Calculated properties

formula & symmetry & system & functional & remark & result \\
\hline
Sb₂Te₃ & P3̄m1 & CB electrons & r2SCAN with spin–orbit coupling & The undoped crystal's own electrons and holes change the coefficient by 10 μV/K or more up to 10¹⁸ per cm³ at 300 K, up to 10¹⁹ at 600 K and up to 10²⁰ at 900 K, and the second set's often at heavier doping and lower temperature too. Those values hang on the gap, and on giving electrons and holes the same relaxation time. r2SCAN usually makes a gap too narrow. HSE06 gives these bands a gap of 0.16 eV & Seebeck coefficient at 300 K and a carrier concentration of 1e+18 cm⁻³ -194 μV/K; Seebeck coefficient at 300 K and a carrier concentration of 1e+19 cm⁻³ -171 μV/K; Seebeck coefficient at 300 K and a carrier concentration of 1e+20 cm⁻³ -63 μV/K; Seebeck coefficient at 300 K and a carrier concentration of 1e+21 cm⁻³ -58 μV/K \\
PbTa₂V₂O₁₁ & R3̄m & holes in the valence band & HSE06 with spin–orbit coupling & - & Seebeck coefficient at 300 K and a carrier concentration of 1e+18 cm⁻³ 623 μV/K; Seebeck coefficient at 300 K and a carrier concentration of 1e+19 cm⁻³ 425 μV/K; Seebeck coefficient at 300 K and a carrier concentration of 1e+20 cm⁻³ 232 μV/K; Seebeck coefficient at 300 K and a carrier concentration of 1e+21 cm⁻³ 112 μV/K \\
Ca3CoScO6 & R-3c & holes & r2SCAN+U with spin–orbit coupling & - & Seebeck coefficient at 300 K and a carrier concentration of 1e+18 cm⁻³ 628 μV/K; Seebeck coefficient at 300 K and a carrier concentration of 1e+19 cm⁻³ 430 μV/K; Seebeck coefficient at 300 K and a carrier concentration of 1e+20 cm⁻³ 240 μV/K; Seebeck coefficient at 300 K and a carrier concentration of 1e+21 cm⁻³ 97 μV/K \\
CuC₂N₃ & Cmcm & holes in the valence band & r2SCAN with spin–orbit coupling & - & Seebeck coefficient at 300 K and a carrier concentration of 1e+18 cm⁻³ 728 μV/K; Seebeck coefficient at 300 K and a carrier concentration of 1e+19 cm⁻³ 530 μV/K; Seebeck coefficient at 300 K and a carrier concentration of 1e+20 cm⁻³ 335 μV/K; Seebeck coefficient at 300 K and a carrier concentration of 1e+21 cm⁻³ 166 μV/K \\
AgSbS & Pnma & CB electrons & HSE06 with spin–orbit coupling & - & Seebeck coefficient at 300 K and a carrier concentration of 1e+18 cm⁻³ -520 μV/K; Seebeck coefficient at 300 K and a carrier concentration of 1e+19 cm⁻³ -323 μV/K; Seebeck coefficient at 300 K and a carrier concentration of 1e+20 cm⁻³ -132 μV/K; Seebeck coefficient at 300 K and a carrier concentration of 1e+21 cm⁻³ -22 μV/K \\
Sr2MgWO6 & I4/m & holes & r2SCAN with spin–orbit coupling & - & Seebeck coefficient at 300 K and a carrier concentration of 1e+18 cm⁻³ 743 μV/K; Seebeck coefficient at 300 K and a carrier concentration of 1e+19 cm⁻³ 545 μV/K; Seebeck coefficient at 300 K and a carrier concentration of 1e+20 cm⁻³ 347 μV/K; Seebeck coefficient at 300 K and a carrier concentration of 1e+21 cm⁻³ 156 μV/K \\
CdInAsS & R3m & holes in the valence band & HSE06 with spin–orbit coupling & - & Seebeck coefficient at 300 K and a carrier concentration of 1e+18 cm⁻³ 360 μV/K; Seebeck coefficient at 300 K and a carrier concentration of 1e+19 cm⁻³ 182 μV/K; Seebeck coefficient at 300 K and a carrier concentration of 1e+20 cm⁻³ 81 μV/K; Seebeck coefficient at 300 K and a carrier concentration of 1e+21 cm⁻³ 35 μV/K \\
Li3Ba2TaN4 & C2/c & holes & r2SCAN with spin–orbit coupling & - & Seebeck coefficient at 300 K and a carrier concentration of 1e+18 cm⁻³ 725 μV/K; Seebeck coefficient at 300 K and a carrier concentration of 1e+19 cm⁻³ 527 μV/K; Seebeck coefficient at 300 K and a carrier concentration of 1e+20 cm⁻³ 331 μV/K; Seebeck coefficient at 300 K and a carrier concentration of 1e+21 cm⁻³ 152 μV/K \\
Ag₂BeSiS₄ & I4̄ & holes in the valence band & HSE06 with spin–orbit coupling & - & Seebeck coefficient at 300 K and a carrier concentration of 1e+18 cm⁻³ 636 μV/K; Seebeck coefficient at 300 K and a carrier concentration of 1e+19 cm⁻³ 439 μV/K; Seebeck coefficient at 300 K and a carrier concentration of 1e+20 cm⁻³ 252 μV/K; Seebeck coefficient at 300 K and a carrier concentration of 1e+21 cm⁻³ 121 μV/K \\
half-Heusler MgCuBi & F-43m & holes & HSE06 with spin–orbit coupling & - & Seebeck coefficient at 300 K and a carrier concentration of 1e+18 cm⁻³ -3 μV/K; Seebeck coefficient at 300 K and a carrier concentration of 1e+19 cm⁻³ -3 μV/K; Seebeck coefficient at 300 K and a carrier concentration of 1e+20 cm⁻³ -2 μV/K; Seebeck coefficient at 300 K and a carrier concentration of 1e+21 cm⁻³ 0 μV/K \\
Zn₃InGaO₆ & R3m & holes in the valence band & HSE06 with spin–orbit coupling & - & Seebeck coefficient at 300 K and a carrier concentration of 1e+18 cm⁻³ 638 μV/K; Seebeck coefficient at 300 K and a carrier concentration of 1e+19 cm⁻³ 440 μV/K; Seebeck coefficient at 300 K and a carrier concentration of 1e+20 cm⁻³ 242 μV/K; Seebeck coefficient at 300 K and a carrier concentration of 1e+21 cm⁻³ 63 μV/K \\
Ba₃CaBi₂O₉ & P3̄m1 & CB electrons & HSE06 with spin–orbit coupling & - & Seebeck coefficient at 300 K and a carrier concentration of 1e+18 cm⁻³ -315 μV/K; Seebeck coefficient at 300 K and a carrier concentration of 1e+19 cm⁻³ -138 μV/K; Seebeck coefficient at 300 K and a carrier concentration of 1e+20 cm⁻³ -37 μV/K \\